Crystal	Symmetry	Method	Result
K3CrBrF6	Pbam	r²SCAN+U	mean Bader atomic volume of potassium 20.7 Å³; mean Bader atomic volume of chromium 6.3 Å³; mean Bader atomic volume of bromine 39.3 Å³; mean Bader atomic volume of fluorine 16.5 Å³
rhombohedral ZnIn₂S₄	R3m	r²SCAN+rVV10	mean Bader atomic volume of zinc 13.4 Å³; mean Bader atomic volume of indium 16.9 Å³; mean Bader atomic volume of sulfur 27.9 Å³
monoclinic Al₂O₃	C2/c	DFT-r2SCAN	mean Bader atomic volume of aluminum 3.3 Å³; mean Bader atomic volume of oxygen 13.1 Å³
La2ScAl	P4mm	DFT-r2SCAN	mean Bader atomic volume of lanthanum 32.7 Å³; mean Bader atomic volume of scandium 17.9 Å³; mean Bader atomic volume of aluminum 31.8 Å³
Ta3NbSn	C2/c	DFT-r2SCAN	mean Bader atomic volume of tantalum 18.4 Å³; mean Bader atomic volume of niobium 16.8 Å³; mean Bader atomic volume of tin 21.5 Å³
trigonal SrCd₂As₂	P3̄m1	r²SCAN+rVV10	mean Bader atomic volume of strontium 19.5 Å³; mean Bader atomic volume of cadmium 21.8 Å³; mean Bader atomic volume of arsenic 32.0 Å³
monoclinic K₂TlGaI₄	P2/m	r²SCAN+rVV10	mean Bader atomic volume of potassium 22.7 Å³; mean Bader atomic volume of thallium 33.3 Å³; mean Bader atomic volume of gallium 26.7 Å³; mean Bader atomic volume of iodine 55.6 Å³
orthorhombic AgAl(SeO₃)₂	Pna2₁	DFT-r2SCAN	mean Bader atomic volume of silver 18.2 Å³; mean Bader atomic volume of aluminum 3.2 Å³; mean Bader atomic volume of selenium 13.5 Å³; mean Bader atomic volume of oxygen 14.1 Å³